When wurtzite GaN with Sc on 8.33% of the cation sites ((0001) film at -3% biaxial strain, one quasi-random Ga44Sc4N48 cell, uniform polarization reversal through the layered hexagonal structure) is calculated with DFT-PBEsol (remark: not checked against measurements), the polarization switching barrier is 619.1 meV per formula unit and the total energy change on polarization reversal with the dopant configuration frozen is -0.1 meV per formula unit.

When the reaction 2 Ru(CO)5(g) + 6 SiH2I2(g) → Ru2Si3(s) + 3 SiI4(g) + 10 CO(g) + 6 H2(g) is calculated with RPBE//rev-vdW-DF2 (remark: this method missed its lab check, putting depositions too far uphill), the electronic energy of reaction is 3.76 eV, the Gibbs reaction energy at 200 °C, all gases at 1 bar each is -3.12 eV, the Gibbs reaction energy at 300 °C, all gases at 1 bar each is -4.41 eV and the Gibbs reaction energy at 400 °C, all gases at 1 bar each is -5.69 eV.

We ran transition-state theory on rev-vdW-DF2//r2SCAN+rVV10 on the reaction O-H* + HfCp2Me2 → O-Hf(C5H5)2Me* + CH4 (HfCp2Me2 = bis(cyclopentadienyl)dimethylhafnium) on beta-Si3N4 (0001) with 6.0 OH and 6.0 NH groups per nm² (1.50 nm² cell, gas at 10 Pa) (remark: this method missed its lab check on sticking probabilities; the slab has a lower form) and found that its Arrhenius activation energy for reaction from the adsorbed state (250 °C) is 0.27 eV, its log10 k_fwd (k_fwd in s⁻¹, adsorbed reactant) at 250 °C is 9.3, its log10(k_−1/s⁻¹) for the reverse step at 250 °C is -9.1 and its log10 of the reactive sticking coefficient at 250 °C is -3.8.

When interstitial O in non-crystalline Ga-Zn oxide of metal ratio Ga:Zn = 5:1 (at a site where it rests at charge 0 as a peroxide ion, with O bonded to Ga at 1.88 Å, Zn at 2.33 Å, and O bonded to Ga at 1.96 Å, Zn at 2.05 Å) is calculated with DFT-HSE06 (remark: a learned potential made the glass; not checked against measurements, and a related check on crystals missed; a single hole may be bound too weakly; one site in one model), the effective two-electron correlation energy (U_eff) is -0.96 eV.

We ran DFT-HSE06 on the F-F pair (F(i)–F(O)) in ZnGaInO4 (P2/m) (Ga and Zn ordered in rows, charge +1, spin 1/2, on the O site with 2 Ga and 2 Zn at a mean 1.99 Å, about C1 symmetry, nucleus: O with 1 Ga at 1.90 Å and 2 Zn at 2.00 to 2.02 Å, 2.29 Å from the atom with the most spin) and found that its ¹⁷O A-tensor eigenvalue of smallest magnitude is 3.51 MHz, its ¹⁷O principal hyperfine coupling constant (middle by magnitude) is 4.05 MHz, its principal component of A(¹⁷O) with the largest absolute value is -219 MHz and its core correction A_1c to the ¹⁷O Fermi-contact hyperfine coupling is 64.0 MHz.

When AlCl3 on a-SiO2 with 4.1 F per nm² (coverage 0.69 per nm², intact) is calculated with ωB97M-V//r2SCAN+rVV10 (remark: not checked against measurements; one small patch, and a learned potential made the glass; counts from the monomer, though the vapour can be largely dimers; the surface is metastable, as it has a lower form), the adsorption energy, negative when adsorption is favourable is -0.89 eV.

When the gas-phase silylation NbCl5 + SiH4 → Nb(SiH3)Cl4 + HCl is calculated with ωB97X-D3(BJ), the length of the newly formed Nb–Si bond in the first product is 2.59 Å, the Mayer bond order (MBO) of the newly formed Nb–Si bond in the first product is 0.95, the Hirshfeld stockholder charge on the first product's niobium atom is 0.63 e, the H-Cl bond length in the second product (bond formed by the reaction) is 1.28 Å and the Mayer bond order of the new H-Cl bond in the second product is 0.99.

When interstitial Ta in GaAl7N8 (Cm) (an ordered alloy) is calculated with G₀W₀@r2SCAN + r2SCAN relaxation energies (remark: a lower state may be missing; spin-orbit coupling matters here, and is left out; less sure for a partly filled d or f shell; an unsure finite-size correction; the host's gap may be too narrow; the guest may have taken a host atom's site; not converged with the cell's size; not checked against measurements), the (5+/4+) transition level above the valence band is 1.44 eV.

We ran ωB97X-D3(BJ) on gaseous PEt3⁺ (doublet, cation of: triethylphosphine) and found that its central atom–ligand distance d(P–C) is 1.798 Å, its smallest C–P–C valence angle is 112 deg and its largest ∠C–P–C is 113 deg.

We ran RPBE + harmonic transition-state theory on rescaled rev-vdW-DF2 geometries and vibrations on inward migration of H at the Si-terminated t-WSi2(112) surface (1.2 H atoms/nm², from its most stable site up to 2.15 Å deep to that 2.15 to 4.3 Å deep, no tunneling) (remark: not checked against measurements) and found that its log₁₀(k/s⁻¹) at 200 °C is 9.1, its log₁₀(k/s⁻¹) at 300 °C is 9.8 and its log₁₀(k/s⁻¹) at 400 °C is 10.3.

We ran LC-ωPBE-D3(BJ)/SMD//B3LYP-D4 on the wet-etch step in which aqueous F⁻ breaks the SiH2-Si bond on a Si(100)-like edge of the H-capped Si10 cage (3 further explicit waters, etchant at 1 mol/L, direct path with no adduct) (remark: this method missed its lab check; the change with temperature is unreliable) and found that its log10(k_Eyring/s⁻¹) per bond at 80 °C with 1 mol/L etchant is -6.1.

When polar orthorhombic (Pca21) Hf0.5Zr0.5O2 with Ce on 6.25% of the cation sites (clamped to the polar phase's (001) plane at -2% biaxial strain, in its own lowest orientation, one quasi-random Hf15Zr15Ce2O64 cell) is calculated with r2SCAN+rVV10, the effective coordination number of Ce is 6.6, the average length of bonds to Ce is 2.260 Å, the effective coordination number of Hf is 6.8, the average length of bonds to Hf is 2.134 Å, the effective coordination number of Zr is 6.7 and the average length of bonds to Zr is 2.145 Å.

We ran rev-vdW-DF2 on r2SCAN+rVV10 geometries on one CO molecule in organosilica glass (SiCOH) with Si:CH3 = 3:2 (model composition Si27C18O45H54) (at one cell's lowest site, centred 2.51 Å from the nearest atom of the undisturbed glass, closest contact O to H 2.55 Å) (remark: not checked against measurements; the glass is a bond-switching model) and found that its dissolution energy (referenced to the free gas, negative if favorable) is -0.16 eV.

We ran rev-vdW-DF2 on (CH3)2NNH2 on EtCp-precovered Ru(0001) (1.9 EtCp/nm²) (1.59 nm² cell) and found that its net atoms-in-molecules (AIM) charge of the adsorbate is 0.11 e, its adsorbate-induced work function change is -0.54 eV and its wavenumber of the stiffest harmonic adsorbate mode is 3321 cm^-1.

When substitutional Ni on the B site (NiB) in BN (F-43m) (neutral, 3 unpaired electrons) is calculated with DFT-r2SCAN, the Ni off-site displacement Δr is 0.00 Å.

We ran HSE06 on r2SCAN geometries on an O atom (bonded to 1 In and 2 Ga; 3.55 Å from the defect) at interstitial H (charge -1; as a hydroxyl; nearest metals Zn at 2.4 Å, Zn at 2.5 Å, Ga at 2.8 Å, Ga at 2.9 Å and Zn at 2.9 Å) in a-InGaZnO (In:Ga:Zn = 1:3:6) (remark: such values missed their lab check; a learned potential made the glass; it may ionize in a larger cell; metals trap two of the electrons, and in HSE06 such forms are almost never as stable as charge +1) and found that its nuclear quadrupole coupling constant C_Q of ¹⁷O is 6.49 MHz.

When a single Bi atom adsorbed on suspended single-layer black phosphorus is calculated with DFT-HSE06 (remark: not checked against measurements), the E_f(q = 0), referenced to bulk Bi is 1.97 eV.

We ran r2SCAN on r2SCAN+rVV10 geometries on a surface Hf atom (bonded to 6 O, and to Cl of the adsorbate; 3.2 Å below the adsorbate-free surface's top heavy atom) beside intact adsorbed MoOCl4 on HfO2 (amorphous, 6.7 surface OH per nm²) (coverage 0.84 per nm²) (remark: one small patch, and a learned potential made the glass; at best metastable, as a reacted form is lower; a bond of the surface opens) and found that its Bader atomic charge q(Hf) in the electronic ground state is 2.63 e and its net Bader charge of the core-ionized hafnium atom, core-hole charge included is 2.75 e.

We ran DD-PBE0 on HSE06 geometries on Pt on Si's site next to interstitial O in diamond cubic Si (Fd-3m) (charge +1, spin 1/2, about Cs symmetry, nucleus: Si with 4 Si at 2.35 to 2.37 Å, 6.03 Å from the atom with the most spin, mean of 2 alike) (remark: probably depends on the cell's size; the isotropic part lacks core polarization) and found that its isotropic part of the ²⁹Si hyperfine tensor is -6.92 MHz and its axial spin-dipolar term b of the ²⁹Si A-tensor (A∥ = a_iso + 2b) is -2.68 MHz.

We ran DFT-PBEsol on Ta (Im-3m) (in shear on (123) along [11-1], other stresses relaxed) and found that its τ_true at shear strain γ = 1.4% is 0.88 GPa, its τ_true at shear strain γ = 3.5% is 2.18 GPa, its τ_true at shear strain γ = 7% is 4.20 GPa, its τ_true at shear strain γ = 10.5% is 5.04 GPa, its τ_true at shear strain γ = 14% is 6.21 GPa and its τ_true at shear strain γ = 17.5% is 8.12 GPa.

When the gas-phase reaction WCl5 → WCl4 + Cl is calculated with a collision-limit estimate on CCSD(T)//PBE0-D3(BJ) with Lindemann falloff (remark: not checked against measurements; spin-orbit coupling is treated only roughly), the log10 of the upper-bound rate coefficient in s⁻¹ (300 °C, 100 Pa N2 buffer gas) is -6.9.

When HMe-amd adsorbed on Ni/Si-terminated NiSi(111) (HMe-amd: N,N'-dimethylacetamidine) is calculated with detailed balance with unit sticking on optB88-vdW//rev-vdW-DF2 (remark: the same calculation in rev-vdW-DF2 missed its lab check on binding energies), the log₁₀ of the desorption rate coefficient in s⁻¹ at 200 °C is -5.7, the log₁₀ of the desorption rate coefficient in s⁻¹ at 300 °C is -1.2 and the log₁₀ of the desorption rate coefficient in s⁻¹ at 400 °C is 1.8.

When the reaction Si-O + HF → Si-F + H-O of one molecule with one Si-O bond in methylated silica glass (SiCOH) with three Si atoms per methyl group (simulation cell Si30C10O55H30) (at one 1.6 Å bond picked as typical, with the attacked Si bonded to 4 O, and the leaving O to 2 Si at an angle of 164° to the bond) is calculated with r2SCAN+rVV10 (remark: the glass is a bond-switching model; the highest of 2 saddles; a higher saddle may lie on the way), the ZPE(TS) − ZPE(free gas) − ZPE(empty glass) is 0.02 eV.

We ran r2SCAN on r2SCAN+rVV10 geometries on a C atom (in CH3O2S; bonded to 3 H and S) of reacted MeSO3H (split into CH3O2S (on Ti) and OH (on Ti)) on bare TiN(100) (coverage 0.86 per nm²) (remark: other products may be lower; the hole is probably overscreened in this small cell) and found that its net Bader charge of the core-ionized carbon atom, core-hole charge included is -1.15 e and its Bader electrons gained by the adsorbate upon core-hole creation (overestimates the charge transfer) is 0.48.